First-principles data

| crystal | case | functional | remark | log10 of the gas-surface reaction rate in s⁻¹ per free site at a reactant gas pressure of 1 Torr and 100 °C | log10 of the gas-surface reaction rate in s⁻¹ per free site at a reactant gas pressure of 1 Torr and 200 °C | log10 of the gas-surface reaction rate in s⁻¹ per free site at a reactant gas pressure of 1 Torr and 300 °C | log10 of the gas-surface reaction rate in s⁻¹ per free site at a reactant gas pressure of 1 Torr and 400 °C | log10[k(100 °C)/s⁻¹], starting from the adsorbed state | log10[k(200 °C)/s⁻¹], starting from the adsorbed state |
|---|---|---|---|---|---|---|---|---|---|
| OH-terminated α-cristobalite SiO2(101), 4.9 single SiOH/nm² | reaction O-H* + ReF6 → O-ReF5* + HF (first ligand exchange), 1.63 nm² cell | transition-state theory on rev-vdW-DF2//r2SCAN+rVV10 | r2SCAN+rVV10 missed its lab check on barriers | -5.4 | -4.3 | -3.6 | -3.1 | 2.8 | 4.5 |